Simulation summary

Compound & Case & Theory & Remark & Result \\
\hline
freestanding (-101)-oriented monoclinic HfO2 (P21/c) thin film with a thickness of 8 cation layers & each surface carrying 5 added H2O per 35 Å² & r2SCAN+rVV10 & not checked against measurements & effective coordination number (ECN) in cation layer 1 from the surface, top and bottom averaged 6.7; effective coordination number (ECN) in cation layer 2 from the surface, top and bottom averaged 6.8; effective coordination number (ECN) in cation layer 3 from the surface, top and bottom averaged 6.7; effective coordination number (ECN) in cation layer 4 from the surface, top and bottom averaged 6.8 \\
vacuum-separated ZrO2 (110) slab containing 8 cation planes and constructed from the non-centrosymmetric orthorhombic structure (space group Pca2_1) & polar c axis, 3 O replaced with F (2 F per O) on each face of a 37 Å² surface cell & r2SCAN+rVV10 & not checked against measurements; it may have no barrier to the lower form; only metastable & effective coordination number (ECN) in cation layer 1 from the surface, top and bottom averaged 5.7; effective coordination number (ECN) in cation layer 2 from the surface, top and bottom averaged 6.9; effective coordination number (ECN) in cation layer 3 from the surface, top and bottom averaged 6.9; effective coordination number (ECN) in cation layer 4 from the surface, top and bottom averaged 6.6 \\
freestanding (110)-oriented monoclinic Hf0.5Zr0.5O2 (P21/c) thin film with a thickness of 8 cation layers & Hf/Zr/Hf/Zr plane sequence, 1 O replaced per side per 38 Å² cell, with 2 Cl for every O removed & r2SCAN+rVV10 & not checked against measurements & layer-resolved ECoN, cation layer 1 from the higher-E_vac surface 5.9; layer-resolved ECoN, cation layer 2 from the higher-E_vac surface 6.7; layer-resolved ECoN, cation layer 3 from the higher-E_vac surface 6.7; layer-resolved ECoN, cation layer 4 from the higher-E_vac surface 6.7; layer-resolved ECoN, cation layer 5 from the higher-E_vac surface 6.7; layer-resolved ECoN, cation layer 6 from the higher-E_vac surface 6.7 \\